Calculated properties

- In5NAs4 [Imm2, #44]: PBEsol DOS near E_F (about ±0.4 eV) 0.064 states/eV per atom